Relaxed structures from a DFT study of interstitial Be at the perfect basal screw dislocation in GaN (P63mc)

They can include metastable forms and reference structures, such as a clean host or a free molecule. Learned potentials proposed many of the starting structures, and made any amorphous part.

The defect in the dipole's cell (BeGa288N288, charge +1, net moment 1 μB), relaxed in r2SCAN:
577
Lattice="16.6421 -15.5336 1.5917 16.5744 15.5336 -1.592 0 0 12.7345" pbc="T T T"
N 23.27 7.447 -0.715
Ga 10.384 8.048 -0.602
N 21.413 4.921 -0.46
N 12.222 7.434 -0.461
Ga 21.435 8.102 -0.538
N 21.439 10.052 -0.505
Ga 12.241 10.65 -0.453
Ga 12.225 5.486 -0.415
N 17.743 7.464 -0.421
Ga 15.902 8.092 -0.399
N 15.908 10.04 -0.388
Ga 17.745 10.687 -0.394
N 15.906 4.864 -0.329
Ga 17.737 5.517 -0.35
N 17.744 12.636 -0.313
Ga 15.908 13.268 -0.274
N 12.201 2.26 -0.197
N 17.726 2.279 -0.184
Ga 15.888 2.916 -0.173
N 15.922 -0.319 0.112
Ga 17.741 0.334 0.074
Ga 12.235 0.315 0.166
N 3.861 2.283 0.217
Ga 29.738 2.909 0.21
N 17.767 -2.899 0.31
Ga 15.923 -2.269 0.283
N 12.243 -2.92 0.376
Ga 21.452 -2.238 0.393
N 10.427 -0.324 0.368
N 26.02 2.228 0.381
Ga 10.411 -2.268 0.522
N 10.402 -5.499 0.642
Ga 7.607 2.906 0.567
N 7.611 4.859 0.625
Ga 26.042 5.475 0.616
Ga 23.33 -4.814 0.739
N 23.359 -2.743 0.798
Ga 6.703 -4.841 0.924
Ga 24.212 2.837 0.949
N 24.211 4.813 0.926
Ga 24.203 8.089 0.857
N 27.046 -5.541 0.987
N 6.692 -2.887 0.957
Be 23.972 -1.01 0.982
Ga 9.444 5.481 0.979
N 9.437 7.438 0.98
N 20.503 7.471 1.069
Ga 13.145 8.072 1.14
N 13.154 10.02 1.145
Ga 20.509 10.686 1.105
Ga 4.857 -2.264 1.174
Ga 27.07 -2.304 1.155
N 9.39 2.249 1.238
N 13.15 4.851 1.197
N 18.667 4.876 1.243
Ga 20.499 5.529 1.152
N 14.985 7.447 1.192
Ga 18.664 8.103 1.164
N 18.669 10.05 1.187
Ga 14.991 10.67 1.21
N 28.894 -2.938 1.251
Ga 6.643 0.355 1.32
N 20.493 2.292 1.292
Ga 14.984 5.499 1.252
N 14.997 12.619 1.305
Ga 18.665 13.273 1.287
N 27.126 -0.364 1.378
N 4.839 -0.313 1.397
N 14.968 2.267 1.432
Ga 13.133 2.905 1.384
Ga 18.653 2.928 1.382
N 32.544 -0.316 1.483
Ga 1.155 0.333 1.496
Ga 28.912 0.311 1.489
Ga 20.564 0.362 1.625
N 14.999 -13.262 1.738
N 18.727 -0.305 1.667
Ga 14.993 0.32 1.684
Ga 18.68 -12.607 1.763
N 13.173 -0.326 1.771
N 28.824 2.256 1.802
Ga 4.794 2.932 1.849
N 18.697 -10.655 1.92
Ga 15.009 -10.032 1.925
N 15.005 -2.912 1.889
Ga 13.166 -2.275 1.941
Ga 18.698 -2.257 1.886
N 13.171 -10.678 1.987
Ga 20.533 -10.016 2.007
N 15.005 -8.082 1.992
Ga 18.693 -7.437 2.011
N 18.704 -5.483 1.993
Ga 15.005 -4.862 1.984
N 20.547 -2.887 1.994
Ga 9.441 0.318 1.95
N 6.589 2.248 2.033
Ga 26.991 2.888 1.968
N 20.536 -8.063 2.1
Ga 13.163 -7.452 2.055
N 13.169 -5.503 2.065
Ga 20.538 -4.848 2.08
N 9.461 -8.102 2.222
Ga 9.471 -4.854 2.246
N 9.462 -2.905 2.154
N 26.988 4.835 2.171
Ga 6.662 5.489 2.209
Ga 24.243 -7.455 2.332
N 24.261 -5.477 2.337
N 24.487 -0.582 2.403
N 7.635 -5.492 2.492
Ga 7.641 -2.252 2.539
Ga 23.28 5.485 2.524
N 23.272 7.439 2.466
Ga 26.147 -4.95 2.588
Ga 24.399 -2.49 2.625
N 10.388 4.846 2.606
Ga 10.382 8.046 2.599
Ga 21.438 8.099 2.644
N 26.208 -3.02 2.731
N 23.228 2.178 2.655
N 21.439 4.866 2.73
N 12.222 7.432 2.725
N 21.441 10.049 2.679
Ga 12.238 10.644 2.74
N 3.926 -2.896 2.766
N 7.687 -0.309 2.756
Ga 10.374 2.901 2.828
Ga 12.224 5.484 2.769
Ga 17.739 5.511 2.83
N 17.743 7.458 2.761
Ga 15.903 8.089 2.785
N 15.91 10.038 2.799
Ga 17.747 10.684 2.79
Ga 29.807 -2.284 2.875
Ga 21.428 2.917 2.856
N 15.906 4.861 2.854
N 17.746 12.633 2.873
Ga 15.91 13.266 2.914
Ga 3.904 0.345 3.039
Ga 26.15 0.254 2.987
N 12.201 2.258 2.984
N 17.727 2.273 2.989
Ga 15.891 2.913 3.005
N 2.081 -0.311 3.063
N 29.821 -0.336 3.063
Ga 31.636 0.322 3.104
Ga 17.765 0.328 3.232
N 17.759 -13.255 3.333
Ga 15.926 -12.617 3.344
N 15.937 -0.32 3.283
N 21.47 -0.335 3.307
Ga 12.233 0.313 3.345
N 3.861 2.281 3.402
Ga 29.753 2.911 3.4
N 15.935 -10.668 3.504
Ga 17.771 -10.024 3.516
N 17.772 -2.902 3.482
Ga 15.928 -2.27 3.461
N 10.425 -0.325 3.549
Ga 23.266 0.328 3.46
N 21.461 -10.648 3.602
Ga 12.247 -10.041 3.603
N 17.771 -8.073 3.595
Ga 15.928 -7.445 3.582
N 15.934 -5.494 3.577
Ga 17.77 -4.854 3.574
N 12.242 -2.922 3.557
Ga 21.467 -2.284 3.606
N 26.026 2.206 3.558
N 12.236 -8.091 3.654
Ga 21.456 -7.456 3.715
N 21.457 -5.503 3.692
Ga 12.241 -4.869 3.661
Ga 10.411 -2.269 3.704
Ga 10.396 -7.454 3.797
N 10.402 -5.503 3.823
Ga 7.607 2.903 3.752
N 7.61 4.854 3.811
Ga 26.054 5.489 3.796
N 23.303 -8.084 3.9
Ga 23.295 -4.929 3.939
N 23.261 -2.988 4.014
Ga 24.204 8.091 4.036
Ga 6.703 -4.842 4.106
N 6.692 -2.888 4.141
Ga 24.234 2.895 4.12
N 24.22 4.839 4.107
N 27.043 -5.544 4.202
Ga 9.445 5.472 4.165
N 9.438 7.422 4.169
N 20.504 7.462 4.245
Ga 20.5 5.516 4.32
Ga 13.144 8.074 4.326
Ga 18.665 8.099 4.344
N 13.154 10.022 4.335
Ga 20.509 10.687 4.287
N 28.902 -2.943 4.449
Ga 4.858 -2.265 4.358
Ga 27.087 -2.304 4.37
N 9.391 2.247 4.422
N 13.147 4.852 4.382
N 18.664 4.873 4.424
Ga 14.98 5.499 4.433
N 14.982 7.448 4.376
N 18.671 10.048 4.37
Ga 14.989 10.671 4.395
Ga 6.643 0.354 4.505
N 20.468 2.271 4.48
N 14.994 12.62 4.493
Ga 18.667 13.273 4.472
N 27.097 -0.363 4.551
N 4.839 -0.314 4.581
N 14.963 2.266 4.608
Ga 13.13 2.906 4.565
Ga 18.639 2.925 4.558
N 32.552 -0.319 4.679
Ga 1.16 0.332 4.685
Ga 28.892 0.311 4.67
Ga 20.491 0.34 4.831
N 15.011 -13.263 4.927
Ga 18.679 -12.609 4.947
N 13.169 -0.327 4.947
N 18.678 -0.318 4.857
Ga 14.988 0.318 4.853
N 28.824 2.258 4.985
Ga 4.794 2.929 5.035
N 18.694 -10.659 5.104
Ga 15.013 -10.032 5.109
N 15.005 -2.914 5.066
Ga 13.166 -2.276 5.12
Ga 18.681 -2.269 5.072
Ga 9.442 0.317 5.133
Ga 26.995 2.897 5.141
N 13.178 -10.677 5.172
Ga 20.531 -10.024 5.196
N 15.006 -8.082 5.174
Ga 13.165 -7.451 5.238
Ga 18.69 -7.442 5.197
N 13.169 -5.503 5.247
N 18.693 -5.49 5.179
Ga 15.005 -4.863 5.165
N 20.519 -2.903 5.19
N 6.59 2.247 5.219
N 20.53 -8.074 5.294
Ga 20.528 -4.859 5.266
N 9.463 -2.905 5.337
N 24.335 -0.34 5.286
N 9.465 -8.094 5.405
Ga 9.473 -4.854 5.427
N 26.993 4.844 5.35
Ga 6.661 5.484 5.397
Ga 24.246 -7.476 5.528
N 24.258 -5.524 5.528
Ga 24.264 -2.267 5.564
N 23.269 7.454 5.645
N 7.636 -5.49 5.674
Ga 7.642 -2.252 5.722
Ga 23.268 5.506 5.702
Ga 26.095 -4.886 5.764
N 23.184 2.26 5.819
N 10.388 4.843 5.793
Ga 10.374 8.07 5.772
Ga 21.432 8.104 5.821
N 3.928 -2.896 5.949
N 26.084 -2.934 5.886
N 7.688 -0.309 5.939
N 21.423 4.889 5.913
N 12.213 7.441 5.909
N 17.74 7.461 5.942
N 21.439 10.052 5.86
Ga 12.221 10.66 5.916
Ga 10.375 2.899 6.014
Ga 21.382 2.947 6.032
N 15.899 4.864 6.036
Ga 12.22 5.49 5.952
Ga 17.732 5.515 6.008
Ga 15.901 8.092 5.967
N 15.91 10.04 5.982
Ga 17.746 10.685 5.972
Ga 29.806 -2.278 6.065
Ga 26.062 0.306 6.109
N 17.745 12.635 6.056
Ga 15.911 13.269 6.097
N 29.806 -0.33 6.245
Ga 3.906 0.346 6.225
N 12.202 2.257 6.167
N 17.706 2.275 6.167
Ga 15.875 2.917 6.185
N 2.084 -0.311 6.25
Ga 31.626 0.324 6.289
Ga 17.712 0.33 6.405
N 17.762 -13.255 6.52
Ga 15.931 -12.617 6.533
N 15.899 -0.324 6.462
N 21.417 -0.318 6.491
Ga 12.234 0.313 6.526
Ga 23.19 0.405 6.537
Ga 15.916 -2.273 6.644
N 3.862 2.282 6.589
Ga 29.748 2.912 6.585
N 15.936 -10.667 6.69
Ga 17.771 -10.025 6.702
N 12.244 -2.92 6.74
N 17.755 -2.91 6.666
N 10.426 -0.324 6.732
N 25.997 2.248 6.723
N 21.461 -10.653 6.789
Ga 12.252 -10.036 6.786
N 12.238 -8.087 6.838
N 17.768 -8.075 6.781
Ga 15.926 -7.446 6.767
N 15.927 -5.496 6.762
Ga 12.243 -4.866 6.844
Ga 17.762 -4.86 6.758
Ga 21.452 -2.275 6.784
Ga 21.465 -7.446 6.899
N 21.472 -5.491 6.873
Ga 10.412 -2.268 6.887
Ga 7.609 2.905 6.939
Ga 10.4 -7.445 6.98
N 10.404 -5.496 7.006
N 7.612 4.856 6.997
Ga 26.056 5.507 6.973
N 23.3 -8.095 7.092
Ga 23.308 -4.857 7.08
N 23.283 -2.896 7.103
Ga 24.203 8.1 7.218
Ga 6.703 -4.84 7.289
N 6.693 -2.887 7.324
Ga 24.212 2.955 7.269
N 24.217 4.887 7.279
Ga 9.444 5.482 7.344
N 9.432 7.436 7.344
N 27.023 -5.511 7.365
N 20.498 7.48 7.426
Ga 4.859 -2.264 7.541
Ga 27.033 -2.272 7.515
Ga 20.482 5.54 7.497
Ga 13.141 8.081 7.506
Ga 18.658 8.107 7.527
N 13.149 10.03 7.508
Ga 20.508 10.69 7.47
N 28.862 -2.924 7.621
N 9.393 2.248 7.608
N 13.145 4.855 7.564
N 18.65 4.884 7.605
Ga 14.978 5.503 7.617
N 14.98 7.452 7.558
N 18.669 10.053 7.554
Ga 14.985 10.676 7.574
N 27.036 -0.327 7.692
Ga 6.646 0.355 7.688
N 20.428 2.291 7.656
Ga 13.127 2.908 7.75
Ga 18.606 2.939 7.737
N 14.984 12.625 7.67
Ga 18.667 13.275 7.654
N 4.842 -0.313 7.765
Ga 28.852 0.317 7.838
N 14.961 2.268 7.796
N 32.546 -0.316 7.861
Ga 1.156 0.334 7.869
N 18.606 -0.324 8.023
Ga 14.977 0.319 8.041
Ga 20.39 0.357 7.968
N 15.007 -13.261 8.112
Ga 18.681 -12.607 8.134
N 13.161 -0.327 8.134
Ga 18.668 -2.273 8.249
N 28.804 2.264 8.164
Ga 4.796 2.935 8.219
N 18.697 -10.655 8.29
Ga 15.013 -10.031 8.295
N 15.001 -2.914 8.254
Ga 13.163 -2.275 8.306
Ga 9.444 0.318 8.318
Ga 26.976 2.908 8.313
N 13.177 -10.675 8.357
Ga 20.533 -10.017 8.38
N 15.006 -8.082 8.36
Ga 13.165 -7.449 8.423
Ga 18.689 -7.441 8.38
N 13.167 -5.501 8.432
N 18.691 -5.491 8.362
Ga 15.003 -4.863 8.351
Ga 20.527 -4.861 8.44
N 20.51 -2.912 8.365
N 6.59 2.248 8.404
N 20.533 -8.065 8.478
N 9.464 -2.901 8.521
N 24.31 -0.311 8.45
N 26.986 4.852 8.53
N 9.467 -8.08 8.586
Ga 9.474 -4.85 8.611
Ga 6.665 5.498 8.579
Ga 24.241 -7.451 8.7
N 24.248 -5.489 8.693
Ga 24.252 -2.239 8.682
N 23.264 7.471 8.828
N 7.636 -5.483 8.857
Ga 26.09 -4.862 8.938
Ga 7.642 -2.251 8.906
N 23.153 2.372 8.914
Ga 23.259 5.528 8.88
Ga 10.376 8.067 8.944
N 10.387 4.85 8.975
Ga 21.428 8.113 9.005
N 21.437 10.059 9.044
N 3.927 -2.893 9.132
N 26.069 -2.907 9.062
N 7.69 -0.308 9.123
N 21.406 4.926 9.091
Ga 12.221 5.491 9.136
N 12.214 7.441 9.09
N 17.74 7.467 9.127
Ga 15.9 8.095 9.15
Ga 12.226 10.663 9.094
Ga 29.793 -2.272 9.232
Ga 10.375 2.904 9.198
Ga 21.341 2.999 9.191
N 15.899 4.866 9.22
Ga 17.729 5.521 9.195
N 15.908 10.043 9.162
Ga 17.744 10.689 9.155
N 17.742 12.637 9.237
Ga 26.031 0.329 9.279
Ga 15.906 13.27 9.275
N 2.084 -0.309 9.431
N 29.782 -0.324 9.412
Ga 3.906 0.347 9.407
N 12.202 2.26 9.354
N 17.706 2.279 9.36
Ga 15.873 2.919 9.373
Ga 31.611 0.325 9.466
Ga 22.999 0.515 9.473
N 21.278 -0.33 9.581
Ga 17.698 0.332 9.597
N 17.759 -13.252 9.704
Ga 15.927 -12.616 9.717
N 15.891 -0.323 9.652
Ga 12.235 0.314 9.716
Ga 15.913 -2.272 9.83
N 3.863 2.284 9.77
Ga 29.736 2.912 9.765
N 15.936 -10.666 9.875
Ga 17.771 -10.022 9.887
N 15.929 -5.494 9.947
Ga 17.765 -4.858 9.943
N 12.244 -2.918 9.927
N 17.756 -2.908 9.854
Ga 21.434 -2.262 9.947
N 10.427 -0.323 9.919
N 25.974 2.255 9.902
N 21.465 -10.644 9.974
Ga 12.248 -10.035 9.969
N 12.237 -8.085 10.022
N 17.769 -8.072 9.968
Ga 15.926 -7.445 9.952
Ga 12.243 -4.864 10.029
Ga 21.466 -7.435 10.082
N 21.473 -5.475 10.058
Ga 10.412 -2.267 10.073
Ga 7.608 2.908 10.12
Ga 10.4 -7.44 10.165
N 10.403 -5.492 10.191
N 7.611 4.86 10.178
Ga 26.053 5.511 10.156
N 23.305 -8.074 10.273
Ga 23.306 -4.844 10.25
N 23.292 -2.859 10.267
Ga 24.199 2.977 10.412
N 24.212 4.903 10.45
Ga 24.201 8.094 10.408
N 27.029 -5.517 10.528
Ga 6.703 -4.839 10.474
N 6.693 -2.886 10.508
Ga 9.442 5.488 10.526
N 9.43 7.446 10.524
N 20.498 7.489 10.614
Ga 4.859 -2.264 10.725
Ga 27.049 -2.268 10.684
N 13.148 4.853 10.747
Ga 20.482 5.553 10.691
N 14.983 7.451 10.742
Ga 13.144 8.078 10.687
Ga 18.658 8.111 10.714
N 13.151 10.027 10.686
N 18.666 10.056 10.737
Ga 20.508 10.689 10.656
N 28.871 -2.92 10.797
N 9.392 2.25 10.791
N 20.449 2.298 10.841
N 18.654 4.886 10.789
Ga 14.981 5.502 10.804
Ga 14.988 10.675 10.757
Ga 18.665 13.274 10.837
N 4.841 -0.312 10.948
N 27.009 -0.319 10.873
Ga 6.646 0.356 10.871
Ga 13.131 2.907 10.936
Ga 18.616 2.942 10.926
N 14.989 12.624 10.852
N 32.543 -0.315 11.034
Ga 1.154 0.334 11.047
Ga 28.845 0.318 11.013
N 14.966 2.268 10.986
Ga 20.381 0.357 11.148
N 18.609 -0.322 11.215
Ga 14.987 0.321 11.238
N 14.996 -13.26 11.293
Ga 18.682 -12.604 11.316
N 13.168 -0.325 11.324
N 28.794 2.262 11.346
N 15.005 -2.911 11.443
Ga 18.668 -2.27 11.436
Ga 4.796 2.934 11.401
N 13.172 -10.676 11.541
N 18.7 -10.652 11.473
Ga 15.009 -10.031 11.478
N 15.004 -8.081 11.544
N 18.701 -5.481 11.549
Ga 15.004 -4.861 11.537
Ga 13.165 -2.274 11.493
Ga 9.443 0.319 11.503
Ga 26.96 2.901 11.5
Ga 20.535 -10.009 11.564
Ga 13.163 -7.45 11.608
Ga 18.692 -7.435 11.565
N 13.168 -5.501 11.617
Ga 20.536 -4.846 11.628
N 20.525 -2.89 11.551
N 6.591 2.249 11.585
N 20.538 -8.053 11.664
N 9.463 -2.903 11.706
N 26.976 4.844 11.714
N 9.466 -8.077 11.769
Ga 9.472 -4.853 11.797
Ga 24.345 -2.386 11.828
Ga 6.664 5.497 11.759
Ga 24.239 -7.431 11.886
N 24.248 -5.447 11.886
N 7.634 -5.486 12.044
Ga 23.023 0.549 11.987
Ga 26.128 -4.905 12.123
Ga 7.642 -2.251 12.09
N 23.209 2.423 12.102
Ga 23.275 5.492 12.083
N 26.141 -2.971 12.24
N 10.387 4.852 12.156
N 3.926 -2.894 12.316
N 24.492 -0.52 12.315
N 7.689 -0.308 12.308
Ga 29.799 -2.275 12.415
Ga 10.375 2.905 12.38
Ga 21.366 2.996 12.386
N 2.082 -0.31 12.612
N 29.792 -0.325 12.585
Ga 3.905 0.346 12.589
Ga 26.178 0.314 12.575
Ga 31.619 0.324 12.642
N 21.437 -0.286 12.748
N 17.757 -13.252 12.884
Ga 15.925 -12.616 12.896
N 15.935 -10.666 13.056
Ga 17.77 -10.022 13.069
N 17.769 -8.07 13.148
Ga 15.927 -7.443 13.135
N 15.933 -5.492 13.13
Ga 17.768 -4.852 13.129
N 21.465 -10.646 13.154
Ga 12.241 -10.04 13.154
N 12.234 -8.089 13.206
N 21.498 -5.448 13.245
Ga 12.241 -4.867 13.214
Ga 21.474 -7.423 13.267
Ga 10.396 -7.45 13.353
N 23.307 -8.074 13.451
